Calculated properties

sodium chromium selenide (NaCrSe2) (R-3m, no. 166) by HSE06 hybrid DFT -> calculated band gap 1.43 eV
PaNi2B2 (C2/c) by r2SCAN meta-GGA -> formation energy -0.47 eV per atom